DFT results

DFT (r2SCAN) run on cubic BN (F-43m) with S on 6.25% of the N sites (5.3×10²¹ cm⁻³), periodic array of neutral dopants, at the undoped r2SCAN lattice, site symmetry -43m (remark: not checked against measurements) finished: interatomic distance from S averaged over its first nearest neighbors (1NN) = 1.779 Å, displacement of the S atom from its ideal lattice site = 0.00 Å, average nearest-neighbor distance of the replaced atom in the undoped crystal = 1.563 Å